Relaxed structures from a DFT study of Al(CH3)2Cl adsorbed on Al/Sc-terminated Al3Sc(111) precovered with 2.5 acac per nm²

They can include metastable forms and reference structures, such as a clean host or a free molecule. Learned potentials proposed many of the starting structures, and made any amorphous part.

A slab (Al85C27ClH41O10Sc28), relaxed in rev-vdW-DF2 with the first 56 atoms held:
192
Lattice="15.3199 0 0 -7.66 13.2674 0 0 0 27.5" pbc="T T F"
Sc 0 0 6
Al 7.66 0 6
Al 2.736 0.948 6
Al 10.396 0.948 6
Sc 5.471 1.895 6
Al 13.131 1.895 6
Al 0.547 2.843 6
Al 8.207 2.843 6
Al 3.283 3.791 6
Sc 10.943 3.791 6
Al -1.641 4.738 6
Al 6.019 4.738 6
Sc 1.094 5.686 6
Al 8.754 5.686 6
Al -3.83 6.634 6
Al 3.83 6.634 6
Al -1.094 7.581 6
Sc 6.566 7.581 6
Al 1.641 8.529 6
Al 9.301 8.529 6
Sc -3.283 9.477 6
Al 4.377 9.477 6
Al -0.547 10.424 6
Al 7.113 10.424 6
Al -5.471 11.372 6
Sc 2.189 11.372 6
Al -2.736 12.32 6
Al 4.924 12.32 6
Al 6.019 0.316 8.364
Al 13.678 0.316 8.364
Al 1.094 1.264 8.364
Sc 8.754 1.264 8.364
Al 3.83 2.211 8.364
Al 11.49 2.211 8.364
Sc -1.094 3.159 8.364
Al 6.566 3.159 8.364
Al 1.641 4.107 8.364
Al 9.301 4.107 8.364
Sc 4.377 5.054 8.364
Al 12.037 5.054 8.364
Al -0.547 6.002 8.364
Al 7.113 6.002 8.364
Al 2.189 6.95 8.364
Sc 9.848 6.95 8.364
Al -2.736 7.897 8.364
Al 4.924 7.897 8.364
Sc 0 8.845 8.364
Al 7.66 8.845 8.364
Al -4.924 9.793 8.364
Al 2.736 9.793 8.364
Al -2.189 10.74 8.364
Sc 5.471 10.74 8.364
Al 0.547 11.688 8.364
Al 8.207 11.688 8.364
Sc -4.377 12.636 8.364
Al 3.283 12.636 8.364
Sc 12.017 0.684 10.662
Al 7.06 1.583 10.675
Al -0.013 4.415 10.702
Sc 7.698 4.438 10.694
Al 2.744 5.371 10.699
Sc -2.167 6.312 10.702
Al 0.548 7.303 10.726
Al 6.018 9.141 10.729
Sc -1.055 11.985 10.705
Al 4.383 0.596 10.778
Al -0.516 1.586 10.756
Sc 2.243 2.544 10.808
Al 9.835 2.52 10.773
Al 4.933 3.532 10.783
Al 12.601 3.501 10.754
Al 10.392 5.42 10.82
Al 5.485 6.315 10.846
Al 8.191 7.305 10.779
Al -4.367 8.212 10.781
Sc 3.305 8.202 10.776
Al -1.609 9.127 10.758
Al 1.113 10.091 10.795
Al -3.786 11.022 10.758
Al 3.771 11.108 10.767
Al 6.508 11.99 10.826
Al 1.614 12.945 10.805
Al -6.011 12.966 10.8
Sc 8.755 10.147 10.881
Al 8.049 2.706 12.944
Al 13.223 1.924 12.997
Sc 1.066 5.678 12.981
Al 4.404 9.658 13.007
Al -0.564 10.247 13.046
Al 10.375 0.936 13.056
Sc 5.373 1.88 13.129
Al 0.509 2.911 13.072
Al 6.082 4.713 13.076
Al -3.777 6.624 13.14
Al -2.651 12.224 13.058
Al 4.784 12.409 13.08
Al 7.587 0.09 13.173
Al 2.73 0.891 13.235
Sc 10.895 3.777 13.186
Al -1.623 4.704 13.209
Al 8.733 5.751 13.23
Al 3.72 6.591 13.234
Al -1.078 7.505 13.239
Al 9.397 8.438 13.152
Al 1.586 8.46 13.167
Al 6.957 10.436 13.164
Sc 7.623 13.246 13.18
Sc -3.225 9.395 13.251
Al -5.261 11.418 13.349
Al 3.319 3.962 13.378
Sc 6.522 7.625 13.42
Sc 2.088 11.366 13.522
O 1.133 1.437 14.387
O 3.882 1.421 14.59
O 10.871 2.142 14.567
O 9.517 4.617 14.636
O 7.383 11.576 14.625
O 4.77 7.21 14.722
O 0.628 12.507 14.748
O -5.309 11.913 15.11
C 3.613 2.768 15.15
O 7.282 8.072 15.324
H 5.747 3.098 15.53
O 2.531 10.695 15.463
C 1.217 2.097 15.625
C 9.101 4.162 15.823
Al -2.162 7.597 15.762
C 10.499 2.076 15.851
H -0.878 2.491 15.855
C 2.352 2.757 15.934
H 7.249 5.231 15.893
Cl -3.388 9.535 15.86
H -1.731 13.215 15.876
C 4.597 7.167 16.036
H 5.562 10.216 16.043
C 7.253 11.524 15.957
H 5.167 11.922 16.05
C 0.286 12.492 16.029
C 4.779 3.13 16.062
H 2.965 5.775 16.08
H 3.246 13.259 16.067
H 7.143 1.19 16.23
H 2.48 7.464 16.173
H 10.963 6.26 16.254
H 0.12 8.767 16.259
C -5.681 12.091 16.333
C 6.852 0.147 16.449
C -0.035 2.067 16.433
C 9.633 3.01 16.409
H 4.672 4.159 16.441
H -2.952 5.187 16.428
C 5.894 11.188 16.449
C 8.119 5.016 16.541
C 3.246 6.749 16.518
C 6.903 7.969 16.546
C 11.079 0.938 16.612
C -3.314 6.214 16.604
C 2.038 10.835 16.638
H -0.308 1.033 16.702
H 12.177 1.055 16.679
H 8.582 5.986 16.785
H 0.136 7.076 16.832
C -0.481 7.987 16.753
C 8.32 11.848 16.773
H 3.453 0.255 16.878
H 4.835 2.442 16.928
H 2.346 3.33 16.866
C 5.614 7.517 16.914
C 0.947 11.681 16.936
H 8.912 8.332 17.218
H -3.804 11.855 17.332
C -4.627 12.585 17.277
H 0.088 2.653 17.354
H 9.331 2.824 17.442
H 3.614 9.609 17.433
H 6.638 0.05 17.521
H 7.769 4.543 17.468
H 5.841 11.169 17.547
H 10.662 0.86 17.624
H 3.21 6.686 17.613
C 7.887 8.375 17.611
H -3.314 6.387 17.696
H -0.72 8.328 17.777
C 2.661 10.043 17.757
H 8.129 11.92 17.845
H 7.702 9.416 17.922
H 5.389 7.451 17.98
H 1.98 9.226 18.05
H 0.609 11.718 17.973
H -5.027 12.764 18.284
H 7.797 7.74 18.505
H 2.821 10.671 18.647

A slab (Al85C27ClH41O10Sc28), relaxed in rev-vdW-DF2 with the first 56 atoms held:
192
Lattice="15.3199 0 0 -7.66 13.2674 0 0 0 27.5" pbc="T T F"
Sc 0 0 6
Al 7.66 0 6
Al 2.736 0.948 6
Al 10.396 0.948 6
Sc 5.471 1.895 6
Al 13.131 1.895 6
Al 0.547 2.843 6
Al 8.207 2.843 6
Al 3.283 3.791 6
Sc 10.943 3.791 6
Al -1.641 4.738 6
Al 6.019 4.738 6
Sc 1.094 5.686 6
Al 8.754 5.686 6
Al -3.83 6.634 6
Al 3.83 6.634 6
Al -1.094 7.581 6
Sc 6.566 7.581 6
Al 1.641 8.529 6
Al 9.301 8.529 6
Sc -3.283 9.477 6
Al 4.377 9.477 6
Al -0.547 10.424 6
Al 7.113 10.424 6
Al -5.471 11.372 6
Sc 2.189 11.372 6
Al -2.736 12.32 6
Al 4.924 12.32 6
Al 6.019 0.316 8.364
Al 13.678 0.316 8.364
Al 1.094 1.264 8.364
Sc 8.754 1.264 8.364
Al 3.83 2.211 8.364
Al 11.49 2.211 8.364
Sc -1.094 3.159 8.364
Al 6.566 3.159 8.364
Al 1.641 4.107 8.364
Al 9.301 4.107 8.364
Sc 4.377 5.054 8.364
Al 12.037 5.054 8.364
Al -0.547 6.002 8.364
Al 7.113 6.002 8.364
Al 2.189 6.95 8.364
Sc 9.848 6.95 8.364
Al -2.736 7.897 8.364
Al 4.924 7.897 8.364
Sc 0 8.845 8.364
Al 7.66 8.845 8.364
Al -4.924 9.793 8.364
Al 2.736 9.793 8.364
Al -2.189 10.74 8.364
Sc 5.471 10.74 8.364
Al 0.547 11.688 8.364
Al 8.207 11.688 8.364
Sc -4.377 12.636 8.364
Al 3.283 12.636 8.364
Al 4.399 0.599 10.687
Sc 12.056 0.671 10.707
Al 7.103 1.591 10.696
Al 4.926 3.5 10.719
Al 0.013 4.446 10.721
Sc -2.191 6.333 10.693
Al 5.489 6.313 10.71
Al 0.529 7.269 10.746
Al 6.002 9.159 10.678
Sc 8.712 10.141 10.686
Al -0.542 1.596 10.814
Sc 2.222 2.474 10.764
Al 9.851 2.542 10.767
Al 12.613 3.503 10.751
Al 2.778 5.369 10.752
Al 10.392 5.387 10.766
Al 8.24 7.277 10.758
Al -4.374 8.248 10.763
Sc 3.269 8.181 10.758
Al -1.668 9.161 10.811
Al 1.101 10.094 10.841
Al -3.789 11.037 10.767
Al 3.785 11.043 10.757
Sc -1.044 12.005 10.782
Al 6.545 12.017 10.819
Al -6.036 12.957 10.798
Al 1.64 13.001 10.828
Sc 7.653 4.449 10.87
Al -5.375 11.395 12.944
Al 8.157 2.699 13.026
Al 0.427 3.011 12.991
Al 3.104 3.775 12.99
Al 3.973 6.625 13.042
Al -3.822 6.661 13.037
Al 9.296 8.623 13.033
Al 4.8 12.238 12.95
Al 10.434 0.993 13.117
Sc 5.407 1.846 13.055
Sc 1.1 5.776 13.141
Sc 6.628 7.612 13.063
Al 4.476 9.488 13.097
Al -2.74 12.332 13.052
Sc 10.918 3.825 13.157
Al -1.675 4.747 13.168
Al -1.179 7.585 13.199
Al 1.596 8.437 13.219
Al -0.573 10.298 13.212
Al 7.062 10.393 13.176
Sc 2.127 11.376 13.236
Sc 15.288 0.043 13.286
Al 7.682 0.095 13.295
Al 2.875 0.835 13.317
Al 13.095 2.001 13.322
Sc -3.332 9.466 13.33
Al 8.943 5.873 13.415
Al 5.972 4.695 13.566
O 4.503 3.581 14.179
O 2.9 9.54 14.33
O 2.902 5.959 14.415
O -2.243 11.036 14.439
O 9.559 4.535 14.645
O 7.636 6.481 14.552
O 0.511 10.856 14.579
O 7.592 11.604 14.614
O 13.854 0.831 14.715
O 1.612 0.896 14.721
C 4.156 2.275 14.936
C 1.933 6.922 14.996
C 0.32 12.208 15.116
H 6.311 1.79 15.196
H 0.384 5.303 15.201
C 6.806 5.491 15.288
H 2.484 12.508 15.461
H 5.264 6.999 15.616
C 3.092 9.067 15.626
C 1.804 1.837 15.68
C -2.096 11.72 15.655
C 5.374 1.988 15.777
C 2.97 2.524 15.764
C 8.911 4.173 15.806
C 0.972 6.05 15.793
Al -2.223 7.636 15.798
Cl -4.237 8.759 15.773
C 13.472 0.353 15.904
C 2.617 7.852 15.932
C 7.208 11.517 15.894
H -4.19 12.128 15.923
C -0.911 12.294 15.926
H 11.547 1.238 16.047
H 11.698 5.452 16.046
C 1.513 12.544 15.998
H 9.949 2.35 16.099
H -0.18 2.53 16.066
C 7.662 4.596 16.093
H 7.486 9.396 16.067
H 4.937 10.034 16.064
C 5.86 6.27 16.19
H 0.247 6.66 16.341
H 9.078 0.306 16.377
H 5.186 1.107 16.395
H 5.606 2.854 16.421
H -1.912 5.087 16.373
H 1.56 5.442 16.507
C -2.704 5.842 16.508
H -0.123 9.107 16.481
C 3.934 9.915 16.509
C -3.309 11.825 16.519
C 6.362 12.464 16.467
C 12.473 1.173 16.64
C 0.674 2.103 16.617
H 3.072 3.263 16.568
C 7.716 10.323 16.628
H 3.522 10.926 16.63
C 9.704 3.26 16.674
H 5.144 5.59 16.68
H 8.818 10.357 16.699
H 12.829 2.212 16.765
H 1.561 11.851 16.858
H -0.843 12.875 16.85
H 10.657 3.721 16.978
H 7.245 4.249 17.042
H 6.424 6.814 16.971
H 2.792 7.485 16.951
C -1.023 8.711 16.974
H -3.559 10.866 16.992
H 0.334 1.171 17.092
H -3.142 12.568 17.311
H 0.982 2.815 17.393
H -1.564 9.573 17.395
H 4.041 9.446 17.497
H 6.055 12.258 17.495
H 12.238 0.749 17.624
H 9.14 2.974 17.572
H -2.888 5.951 17.594
H 7.294 10.251 17.639
H -0.7 8.085 17.826

A slab (Al85C27ClH41O10Sc28), relaxed in rev-vdW-DF2 with the first 56 atoms held:
192
Lattice="15.3199 0 0 -7.66 13.2674 0 0 0 27.5" pbc="T T F"
Sc 0 0 6
Al 7.66 0 6
Al 2.736 0.948 6
Al 10.396 0.948 6
Sc 5.471 1.895 6
Al 13.131 1.895 6
Al 0.547 2.843 6
Al 8.207 2.843 6
Al 3.283 3.791 6
Sc 10.943 3.791 6
Al -1.641 4.738 6
Al 6.019 4.738 6
Sc 1.094 5.686 6
Al 8.754 5.686 6
Al -3.83 6.634 6
Al 3.83 6.634 6
Al -1.094 7.581 6
Sc 6.566 7.581 6
Al 1.641 8.529 6
Al 9.301 8.529 6
Sc -3.283 9.477 6
Al 4.377 9.477 6
Al -0.547 10.424 6
Al 7.113 10.424 6
Al -5.471 11.372 6
Sc 2.189 11.372 6
Al -2.736 12.32 6
Al 4.924 12.32 6
Al 6.019 0.316 8.364
Al 13.678 0.316 8.364
Al 1.094 1.264 8.364
Sc 8.754 1.264 8.364
Al 3.83 2.211 8.364
Al 11.49 2.211 8.364
Sc -1.094 3.159 8.364
Al 6.566 3.159 8.364
Al 1.641 4.107 8.364
Al 9.301 4.107 8.364
Sc 4.377 5.054 8.364
Al 12.037 5.054 8.364
Al -0.547 6.002 8.364
Al 7.113 6.002 8.364
Al 2.189 6.95 8.364
Sc 9.848 6.95 8.364
Al -2.736 7.897 8.364
Al 4.924 7.897 8.364
Sc 0 8.845 8.364
Al 7.66 8.845 8.364
Al -4.924 9.793 8.364
Al 2.736 9.793 8.364
Al -2.189 10.74 8.364
Sc 5.471 10.74 8.364
Al 0.547 11.688 8.364
Al 8.207 11.688 8.364
Sc -4.377 12.636 8.364
Al 3.283 12.636 8.364
Sc 12.039 0.607 10.717
Al 7.127 1.572 10.728
Al 9.848 2.529 10.738
Sc 7.684 4.431 10.704
Al 2.736 5.367 10.735
Sc -2.158 6.331 10.66
Al 8.175 7.292 10.721
Al -4.341 8.195 10.731
Sc 8.755 10.102 10.738
Sc -1.112 12.011 10.74
Al 6.598 12.036 10.671
Al -0.57 1.618 10.76
Sc 2.168 2.545 10.842
Al 4.957 3.455 10.764
Al 12.541 3.488 10.786
Al -0.041 4.396 10.799
Al 10.392 5.394 10.833
Al 5.455 6.305 10.798
Al 0.556 7.286 10.754
Sc 3.293 8.194 10.763
Al -1.6 9.169 10.813
Al 1.104 10.136 10.802
Al -3.835 11.03 10.773
Al -5.975 12.957 10.787
Al 1.645 12.957 10.751
Al 4.387 0.619 10.85
Al 5.994 9.225 10.851
Al 3.796 11.075 10.851
Al 7.773 0.047 13.001
Al 10.316 1.048 13
Al 13.082 1.913 13.044
Al 8.196 2.735 12.969
Al 6.049 4.779 13.038
Al -3.787 6.63 13.049
Al 9.412 8.412 13.002
Sc -0.002 0.058 13.087
Al 3.444 3.882 13.061
Al -1.765 4.739 13.071
Sc 1.072 5.652 13.136
Al 8.676 5.8 13.143
Al 1.563 8.553 13.085
Al -5.449 11.374 13.13
Al 5.042 12.286 13.127
Al 2.803 0.883 13.211
Al -1.074 7.56 13.18
Sc 6.521 7.617 13.211
Al 4.264 9.565 13.184
Al -0.582 10.373 13.168
Al 7.173 10.543 13.152
Al 3.83 6.559 13.28
Sc -3.275 9.398 13.256
Al -2.756 12.204 13.273
Sc 5.55 1.851 13.362
Al 0.263 2.91 13.428
Sc 10.819 3.816 13.473
Sc 2.177 11.497 13.601
O 0.618 1.464 14.539
O 7.267 9.194 14.492
O 4.898 7.39 14.607
O 5.333 0.166 14.749
O 0.92 4.161 14.69
O 9.394 4.977 14.705
O 3.976 12.205 14.722
C 1.978 1.329 15.105
C 4.478 8.716 15.148
O 5.811 2.824 15.183
O 11.306 3.201 15.402
H 2.376 8.099 15.407
C 1.895 3.84 15.612
O 1.466 11.62 15.557
C 2.402 2.59 15.75
H -5.913 12.508 15.67
H 2.686 5.818 15.85
Al -1.751 7.779 15.776
C 6.813 9.466 15.767
Cl -3.717 9.006 15.856
H 6.368 12.261 15.863
H 13.455 0.666 15.955
C 9.236 5.164 16.006
H 7.32 6.15 15.961
C 3.212 8.541 15.973
C 4.241 12.453 15.993
C 5.432 0.062 16.067
C 1.933 0.219 16.142
H -2.966 5.484 16.062
H 8.73 7.222 16.052
C 5.514 9.273 16.054
H -1.624 11.287 16.237
H 0.058 9.638 16.276
H 8.322 10.892 16.285
H -3.36 11.539 16.339
C 5.619 12.914 16.34
C 5.844 2.495 16.424
C 8.318 6.266 16.418
H 2.871 9.512 16.36
H 3.189 2.478 16.499
C 2.287 4.996 16.471
H -1.263 5.369 16.547
C 10.939 3.458 16.602
C -2.157 6.016 16.576
C -2.392 11.967 16.639
H 2.887 0.159 16.684
C 7.855 9.983 16.7
C 1.905 11.997 16.706
H 3.415 7.877 16.836
C -0.392 8.788 16.807
H 8.674 9.257 16.834
H 1.13 0.419 16.878
C 5.667 1.171 16.873
C 9.935 4.4 16.926
H 1.404 5.388 17.003
C 3.249 12.341 16.956
H 5.591 4.512 17.096
H 0.428 8.103 17.087
H 5.187 9.548 17.063
H 3.051 4.713 17.206
C 6.118 3.598 17.405
H 7.199 3.822 17.395
H 5.775 12.914 17.427
H 8.214 6.32 17.509
H 11.452 1.653 17.608
H 12.749 2.866 17.559
H -2.45 6.15 17.633
H 0.176 12.879 17.569
C 11.665 2.73 17.695
H -0.847 9.153 17.745
H 7.423 10.218 17.682
H -2.328 11.975 17.734
C 0.909 12.095 17.823
H 5.707 0.994 17.948
H 0.359 11.149 17.925
H 9.752 4.601 17.981
H 3.526 12.574 17.984
H 5.832 3.326 18.43
H 11.374 3.076 18.694
H 1.386 12.352 18.777

A slab (Al85C27ClH41O10Sc28), relaxed in rev-vdW-DF2 with the first 56 atoms held:
192
Lattice="15.3199 0 0 -7.66 13.2674 0 0 0 27.5" pbc="T T F"
Sc 0 0 6
Al 7.66 0 6
Al 2.736 0.948 6
Al 10.396 0.948 6
Sc 5.471 1.895 6
Al 13.131 1.895 6
Al 0.547 2.843 6
Al 8.207 2.843 6
Al 3.283 3.791 6
Sc 10.943 3.791 6
Al -1.641 4.738 6
Al 6.019 4.738 6
Sc 1.094 5.686 6
Al 8.754 5.686 6
Al -3.83 6.634 6
Al 3.83 6.634 6
Al -1.094 7.581 6
Sc 6.566 7.581 6
Al 1.641 8.529 6
Al 9.301 8.529 6
Sc -3.283 9.477 6
Al 4.377 9.477 6
Al -0.547 10.424 6
Al 7.113 10.424 6
Al -5.471 11.372 6
Sc 2.189 11.372 6
Al -2.736 12.32 6
Al 4.924 12.32 6
Al 6.019 0.316 8.364
Al 13.678 0.316 8.364
Al 1.094 1.264 8.364
Sc 8.754 1.264 8.364
Al 3.83 2.211 8.364
Al 11.49 2.211 8.364
Sc -1.094 3.159 8.364
Al 6.566 3.159 8.364
Al 1.641 4.107 8.364
Al 9.301 4.107 8.364
Sc 4.377 5.054 8.364
Al 12.037 5.054 8.364
Al -0.547 6.002 8.364
Al 7.113 6.002 8.364
Al 2.189 6.95 8.364
Sc 9.848 6.95 8.364
Al -2.736 7.897 8.364
Al 4.924 7.897 8.364
Sc 0 8.845 8.364
Al 7.66 8.845 8.364
Al -4.924 9.793 8.364
Al 2.736 9.793 8.364
Al -2.189 10.74 8.364
Sc 5.471 10.74 8.364
Al 0.547 11.688 8.364
Al 8.207 11.688 8.364
Sc -4.377 12.636 8.364
Al 3.283 12.636 8.364
Sc 8.772 10.088 10.639
Al 4.398 0.649 10.716
Al 7.104 1.59 10.72
Al 12.587 3.481 10.744
Al -0.01 4.427 10.724
Sc 7.652 4.416 10.66
Al 2.719 5.354 10.716
Sc 3.326 8.197 10.732
Al 1.119 10.101 10.747
Al 3.842 11.064 10.692
Sc -1.035 12.023 10.749
Al 1.659 12.955 10.728
Sc 12.069 0.662 10.767
Al -0.506 1.577 10.792
Al 9.822 2.495 10.774
Al 4.902 3.517 10.756
Al 10.374 5.357 10.778
Al 5.476 6.316 10.835
Sc -2.183 6.37 10.8
Al 8.199 7.243 10.808
Al 0.558 7.283 10.753
Al -4.38 8.196 10.769
Al 6.045 9.141 10.759
Al -1.626 9.172 10.806
Al -3.807 11.061 10.752
Al 6.564 11.985 10.836
Al -6.003 12.941 10.835
Sc 2.231 2.512 10.883
Al -1.724 4.679 12.942
Al 1.71 8.53 13.024
Al 9.341 8.499 13.036
Al 4.422 9.663 13.045
Al 7.148 10.363 13.026
Al -2.745 12.304 12.963
Al 10.323 0.889 13.059
Sc 5.382 1.894 13.102
Al 8.065 2.86 13.079
Al 0.446 2.972 13.052
Al 6.002 4.709 13.053
Sc 1.031 5.744 13.126
Sc -3.303 9.445 13.146
Al -5.485 11.307 13.084
Sc 2.191 11.373 13.102
Al 4.897 12.302 13.116
Al 13.226 2.016 13.244
Sc 10.861 3.675 13.16
Al 8.735 5.637 13.177
Al 3.746 6.556 13.21
Al -0.478 10.396 13.174
Al 7.697 0.19 13.312
Sc -7.642 13.253 13.332
Al 11.341 6.508 13.361
Sc 6.537 7.574 13.435
Al -1 7.715 13.36
Al 2.844 0.686 13.526
Al 3.218 3.93 13.504
O -2.08 10.979 14.229
O 10.662 2.015 14.474
O 0.638 11.013 14.499
O -0.204 6.545 14.649
O -2.313 8.256 14.578
O 6.007 12.85 14.587
O 4.06 1.526 14.69
O 4.741 7.306 14.69
O 1.446 0.773 14.826
C 12.049 2.025 15.034
C 0.284 12.321 15.11
C -3.117 7.166 15.174
C 3.622 2.796 15.291
H 11.847 4.208 15.31
O 7.301 7.963 15.327
H 5.636 3.611 15.519
H 2.405 12.733 15.457
H -4.809 8.48 15.645
C -2.029 11.468 15.556
C -0.895 6.065 15.744
C 1.379 1.685 15.835
H -0.699 2.022 15.761
C 5.306 13.028 15.76
C 12.21 0.854 15.948
C 12.072 3.286 15.886
C -2.209 6.29 15.945
H -4.151 11.465 15.883
C -0.942 12.167 15.921
C 4.507 7.479 15.987
H 2.413 7.938 16.005
C 1.444 12.727 16.001
C 2.399 2.57 16.097
C 4.742 3.398 16.13
H 0.522 4.52 16.132
H 2.79 6.216 16.105
C -4.178 7.713 16.122
H 13.062 3.455 16.329
H 5.138 10.954 16.26
H 8.96 0.48 16.389
H 10.472 6.887 16.416
C -3.216 11.147 16.379
C 0.055 1.73 16.513
C 3.115 7.212 16.452
C 6.843 8.164 16.505
H -3.284 10.063 16.541
H 4.416 4.361 16.559
H 11.318 3.214 16.692
C -0.029 5.3 16.685
C 5.467 11.9 16.725
H 2.169 3.349 16.829
H -2.635 5.832 16.841
H -0.225 0.741 16.898
H 11.661 0.912 16.898
C 5.494 7.915 16.855
H 1.543 12.027 16.853
H -0.941 12.603 16.923
H 5.043 2.735 16.952
H -3.733 8.133 17.043
H 6.53 11.776 16.994
H 8.283 9.609 17.14
H 0.716 5.963 17.154
H 0.031 2.455 17.334
H -3.16 11.639 17.356
H 5.067 0.641 17.491
H -0.618 4.831 17.484
H 3.041 7.265 17.546
C 7.808 8.692 17.525
H 4.885 12.074 17.64
H 8.617 7.961 17.685
H 5.204 8.071 17.893
Cl -6.049 12.423 18.05
Al 2.612 1.089 18.255
C 4.554 0.852 18.438
H 7.328 8.912 18.486
H 5.029 1.733 18.898
H -2.933 13.264 19.114
H 1.875 3.385 19.259
H 0.593 2.176 19.526
C 1.683 2.322 19.481
H 2.071 2.14 20.498

A slab (Al85C27ClH41O10Sc28), relaxed in rev-vdW-DF2 with the first 56 atoms held:
192
Lattice="15.3199 0 0 -7.66 13.2674 0 0 0 30" pbc="T T F"
Sc 0 0 6
Al 7.66 0 6
Al 2.736 0.948 6
Al 10.396 0.948 6
Sc 5.471 1.895 6
Al 13.131 1.895 6
Al 0.547 2.843 6
Al 8.207 2.843 6
Al 3.283 3.791 6
Sc 10.943 3.791 6
Al -1.641 4.738 6
Al 6.019 4.738 6
Sc 1.094 5.686 6
Al 8.754 5.686 6
Al -3.83 6.634 6
Al 3.83 6.634 6
Al -1.094 7.581 6
Sc 6.566 7.581 6
Al 1.641 8.529 6
Al 9.301 8.529 6
Sc -3.283 9.477 6
Al 4.377 9.477 6
Al -0.547 10.424 6
Al 7.113 10.424 6
Al -5.471 11.372 6
Sc 2.189 11.372 6
Al -2.736 12.32 6
Al 4.924 12.32 6
Al 6.019 0.316 8.364
Al 13.678 0.316 8.364
Al 1.094 1.264 8.364
Sc 8.754 1.264 8.364
Al 3.83 2.211 8.364
Al 11.49 2.211 8.364
Sc -1.094 3.159 8.364
Al 6.566 3.159 8.364
Al 1.641 4.107 8.364
Al 9.301 4.107 8.364
Sc 4.377 5.054 8.364
Al 12.037 5.054 8.364
Al -0.547 6.002 8.364
Al 7.113 6.002 8.364
Al 2.189 6.95 8.364
Sc 9.848 6.95 8.364
Al -2.736 7.897 8.364
Al 4.924 7.897 8.364
Sc 0 8.845 8.364
Al 7.66 8.845 8.364
Al -4.924 9.793 8.364
Al 2.736 9.793 8.364
Al -2.189 10.74 8.364
Sc 5.471 10.74 8.364
Al 0.547 11.688 8.364
Al 8.207 11.688 8.364
Sc -4.377 12.636 8.364
Al 3.283 12.636 8.364
Sc 8.767 10.087 10.629
Al 4.393 0.651 10.716
Al 7.103 1.597 10.717
Al 12.585 3.481 10.745
Al -0.012 4.426 10.732
Sc 7.661 4.42 10.657
Al 2.719 5.357 10.708
Sc 3.322 8.195 10.734
Al -3.806 11.039 10.735
Al 3.833 11.063 10.699
Al 1.662 12.958 10.736
Sc 12.072 0.661 10.768
Al -0.51 1.577 10.791
Al 9.828 2.495 10.779
Al 4.901 3.529 10.766
Al 10.376 5.36 10.779
Al 5.483 6.32 10.838
Sc -2.184 6.369 10.807
Al 8.199 7.246 10.811
Al 0.558 7.282 10.757
Al -4.384 8.194 10.778
Al 6.042 9.137 10.761
Al -1.622 9.168 10.815
Al 1.116 10.098 10.756
Sc -1.031 12.023 10.753
Al 6.556 11.975 10.835
Al -6.012 12.939 10.822
Sc 2.224 2.517 10.868
Al -2.766 12.285 12.924
Al -1.724 4.675 12.95
Al 1.706 8.532 13.038
Al 9.33 8.508 13.047
Al 7.152 10.336 13.032
Al -5.485 11.293 13.043
Al 10.339 0.898 13.075
Sc 5.381 1.901 13.09
Al 8.075 2.868 13.079
Al 0.464 2.951 13.069
Al 6.027 4.711 13.06
Sc 1.047 5.73 13.126
Al 4.411 9.656 13.053
Sc 2.169 11.376 13.126
Al 4.879 12.296 13.112
Sc 10.865 3.688 13.165
Al 8.743 5.642 13.182
Al 3.752 6.565 13.196
Sc -3.3 9.439 13.161
Al -0.505 10.421 13.194
Al 7.71 0.206 13.273
Al 13.249 2.012 13.26
Sc 7.663 13.234 13.316
Al 2.796 0.685 13.415
Al 11.34 6.519 13.403
Al -0.963 7.712 13.359
Al 3.267 3.939 13.454
Sc 6.539 7.567 13.462
O -2.142 11.015 14.268
O 10.717 2.025 14.486
O 0.593 11.039 14.534
O 4.021 1.438 14.598
O -0.212 6.477 14.643
O -2.24 8.279 14.576
O 6.014 12.78 14.589
O 1.427 0.729 14.749
O 4.724 7.305 14.695
C 12.105 1.987 15.049
C 0.265 12.371 15.093
C 3.635 2.738 15.186
C -3.082 7.235 15.19
H 11.98 4.164 15.351
O 7.301 7.835 15.38
C -2.102 11.635 15.537
H 2.389 12.722 15.477
H 5.72 3.292 15.577
H -4.718 8.622 15.643
C -0.916 6.018 15.739
C 1.441 1.606 15.814
H -4.234 11.774 15.762
C 5.313 12.965 15.757
C 12.18 3.233 15.917
C -0.994 12.321 15.867
C 12.233 0.803 15.951
C 2.397 2.55 15.975
C -2.214 6.315 15.955
C 4.488 7.388 16
H 2.398 7.875 16.015
C 1.417 12.771 15.999
C 4.76 3.187 16.113
H 0.348 4.326 16.096
H 2.755 6.145 16.057
C -4.084 7.87 16.144
H 5.064 10.894 16.239
H 8.964 0.543 16.342
H -0.656 1.553 16.279
H 13.183 3.358 16.347
C 3.088 7.125 16.442
C -3.339 11.508 16.354
H 10.563 7.089 16.531
H 4.53 4.172 16.551
C 6.842 7.954 16.568
H 11.437 3.18 16.736
C -0.094 5.171 16.653
H -3.476 10.475 16.709
C 5.436 11.821 16.71
C 0.318 1.403 16.771
H 2.282 3.207 16.841
H -2.665 5.866 16.843
H -1.018 12.879 16.808
H 11.679 0.861 16.898
H 4.897 2.458 16.933
C 5.486 7.73 16.899
H 1.473 12.1 16.877
H -3.573 8.341 17.005
H 6.496 11.645 16.961
H 0.738 5.755 17.078
H 0.325 0.368 17.153
H -3.285 12.177 17.223
H 8.395 9.223 17.306
H -0.7 4.783 17.483
H 3.005 7.139 17.536
H 0.392 2.091 17.623
C 7.828 8.338 17.636
H 4.87 12.009 17.633
H 8.562 7.528 17.779
H 5.196 7.82 17.945
H 7.341 8.55 18.596
Cl 11.186 5.939 19.71
H 10.204 2.983 21.641
Al 10.631 5.498 21.719
H 11.852 3.296 22.181
C 10.812 3.642 22.282
H 10.049 7.941 22.311
C 9.985 6.971 22.821
H 8.933 6.811 23.111
H 10.501 3.482 23.324
H 10.558 7.036 23.759
